Calculated properties

At the DFT (r2SCAN) level, a Zn atom (bonded to 4 O and 1 H; to 4 O without the defect; 1.83 Å from the defect) at interstitial H (charge -1; as H on metal; nearest metals Ga at 1.6 Å, Zn at 1.8 Å, Ga at 2.9 Å, In at 3.0 Å and Ga at 3.2 Å) in amorphous InGaZnO4 (remark: such values missed their lab check; a learned potential made the glass; usually not the lowest form at this charge; the sign means little, as η is near 1) shows a ⁶⁷Zn C_Q of -19.3 MHz and an electric-field-gradient (EFG) asymmetry η of 0.99.